Calculated properties

Y4Ga2Sn3Ge (Cm) was studied in DFT-r2SCAN, where its mean distance from Ge to its 9 nearest neighbours equals 3.009 Å and its mean distance from Sn to its 9 nearest neighbours equals 3.074 Å.